We ran r²SCAN+U on O20V5W3 (100) in P1 and found that its adsorption energy of H2O on a metal or metalloid ion is -1.12 eV, its adsorption energy of CO on a metal or metalloid ion is -0.46 eV and its adsorption energy of CO on a metal or metalloid ion less that of H2O is 0.66 eV. When the (010) surface of Li2V2Si5O13 in P-1 is calculated with r²SCAN, the adsorption energy of H2O on a metal or metalloid ion is -1.48 eV, the adsorption energy of NH3 on a metal or metalloid ion is -1.26 eV and the adsorption energy of H2O on a metal or metalloid ion less that of NH3 is -0.21 eV. We ran r²SCAN on ilmenite-type O3TiZn (0001) and found that its adsorption energy of H2O on a metal or metalloid ion is -0.82 eV, its adsorption energy of NH3 on a metal or metalloid ion is -1.09 eV and its adsorption energy of H2O on a metal or metalloid ion less that of NH3 is 0.27 eV. We ran r²SCAN+U on the (111) surface of In3VO6 in Ia-3 (on: cation) (remark: with the H2O split) and found that its adsorption energy of H2O on a metal or metalloid ion is -1.24 eV and its adsorption energy of CO on a metal or metalloid ion less that of H2O is 0.71 eV. We ran r²SCAN on CoO5RuSr (11-2) in C2/c and found that its adsorption energy of H2O on a metal or metalloid ion is -0.79 eV, its adsorption energy of NH3 on a metal or metalloid ion is -1.16 eV and its adsorption energy of H2O on a metal or metalloid ion less that of NH3 is 0.37 eV. When the (01-12) surface of Ba3MgTa2O9 in P-3m1 is calculated with r²SCAN, the adsorption energy of H2O on a metal or metalloid ion is -0.99 eV, the adsorption energy of CO on a metal or metalloid ion is -0.33 eV and the adsorption energy of CO on a metal or metalloid ion less that of H2O is 0.65 eV. We ran r²SCAN+U on Ba3Mo2O8 (20-1) in C2 and found that its adsorption energy of H2O on a metal or metalloid ion is -0.88 eV, its adsorption energy of CO on a metal or metalloid ion is -0.32 eV and its adsorption energy of CO on a metal or metalloid ion less that of H2O is 0.56 eV. When the (102) surface of HfZrO4 in P21 is calculated with r²SCAN (remark: with the H2O split), the adsorption energy of H2O on a metal or metalloid ion is -1.53 eV and the adsorption energy of H2O on a metal or metalloid ion less that of NH3 is -0.02 eV.